We ran vdW-DF3-opt2 on a neutral aluminum antisite on the platinum site in PtCu<sub>2</sub>Al (P4/mmm, #123) (32 atoms per supercell) and found that its density of states within about 0.4 eV of the Fermi level is 0.362 states/eV per atom. When selenium incorporated on the sulfur sublattice (4-fold site) in Rh<sub>3</sub>S<sub>8</sub> (R-3, #148) (1 out of 24) is calculated with LAK, the density of states within about 0.4 eV of the Fermi level is 0.336 states/eV per atom. When a neutral missing zinc atom in La<sub>3</sub>ZnO (Imma, #74) (30 atoms per supercell) is calculated with DFT-LDA, the density of states within about 0.4 eV of the Fermi level is 0.773 states/eV per atom. We ran optB88-vdW on a neutral missing titanium atom (site 2 of 3) in Ti<sub>5</sub>O (C2/c, #15) (36 atoms per supercell) and found that its density of states within about 0.4 eV of the Fermi level is 0.966 states/eV per atom. When CuNiAl<sub>3</sub> (Cmcm, #63) is calculated with OFR2, the density of states within about 0.4 eV of the Fermi level is 0.389 states/eV per atom. When lanthanum incorporated on the yttrium sublattice in CaYSn<sub>2</sub> (P4/mmm, #123) (x_La = 25%) is calculated with AM05, the density of states within about 0.4 eV of the Fermi level is 0.612 states/eV per atom. When a neutral oxygen interstitial defect in CaAuBi<sub>2</sub> (P4/nmm, #129) (32 atoms per supercell) is calculated with r2SCAN meta-GGA, the density of states within about 0.4 eV of the Fermi level is 0.471 states/eV per atom. We ran r²SCAN+SOC on gallium incorporated on the gold sublattice (next to 4 In and 4 Sb) in Au<sub>3</sub>In<sub>3</sub>BiSb<sub>2</sub> (P3m1, #156) (1 out of 12) (remark: doubtful) and found that its density of states within about 0.4 eV of the Fermi level is 0.360 states/eV per atom. When bromine incorporated on the selenium sublattice (4-fold site) in Ti<sub>3</sub>Se<sub>4</sub> (P6<sub>3</sub>/m, #176) (1 out of 16) is calculated with GFN1-xTB (tight binding), the density of states within about 0.4 eV of the Fermi level is 2.906 states/eV per atom. We ran DFT (PBEsol) on Hf substituting for Zr (site 2 of 2) in LaZr4Se8 (R-3m) (1 in 16) and found that its density of states within about 0.4 eV of the Fermi level is 0.385 states/eV per atom. We ran DFT (PBEsol) on iridium incorporated on the cobalt sublattice (14-fold site) in Fe<sub>6</sub>Co<sub>3</sub>Pt<sub>2</sub>Ni (P4mm, #99) (x_Ir = 16.7%) and found that its density of states within about 0.4 eV of the Fermi level is 1.015 states/eV per atom, its spin polarisation near the Fermi level is -40.13 %, its net spin moment of the cell is 43.74 μB and its largest spin moment on one atom is 2.910 μB. We ran HSE06 hybrid DFT on Sc2C (P-3m1) and found that its density of states within about 0.4 eV of the Fermi level is 0.552 states/eV per atom. We ran AM05 on Sn substituting for Al in La2PtAl (R3m) (1 in 8) and found that its density of states within about 0.4 eV of the Fermi level is 0.779 states/eV per atom. We ran OFR2 on CoPt<sub>8</sub> (I4/mmm, #139) and found that its density of states within about 0.4 eV of the Fermi level is 1.139 states/eV per atom, its spin polarisation near the Fermi level is -12.60 % and its largest spin moment on one atom is 2.143 μB. When HfNb<sub>2</sub>AlC<sub>2</sub> (P6<sub>3</sub>/mmc, #194) is calculated with DFT (PBEsol), the density of states within about 0.4 eV of the Fermi level is 0.304 states/eV per atom. We ran BEEF-vdW on CV<sub>2</sub> (P-3m1, #164) and found that its density of states within about 0.4 eV of the Fermi level is 0.645 states/eV per atom.